Computed values

According to HSE06 hybrid DFT, a Cd_{Ga}-Cd_{Ga} pair in wurtzite gallium nitride (P63mc) (charge -1, spin 1/2, about Cs symmetry, nucleus: Ga with 4 N at 1.90 to 1.96 Å, 3.09 Å from the atom with the most spin) has a ⁶⁹Ga quadrupole coupling constant of -9.95 MHz, an EFG asymmetry parameter η of 0.15, a Voronoi spin population of the atom of -0.004 electrons, a net s-electron spin within the atom's projector augmented-wave sphere of -0.001 electrons, an atomic p spin population ρ_p (PAW sphere) of -0.002 electrons and an integrated d spin density inside the atomic PAW sphere of -0.001 electrons.

At the r2SCAN on HSE06 geometries level, a Nb_{Ga} center in monoclinic gallium oxide (charge +1, spin 1/2, on the Ga site with 6 O at a mean 2.00 Å, about Cs symmetry, nucleus: Ga with 6 O at 1.92 to 2.08 Å, 3.12 Å from the atom with the most spin, mean of 2 alike) shows a ⁶⁹Ga quadrupole coupling constant of 8.06 MHz and a Voronoi spin population of the atom of 0.015 electrons.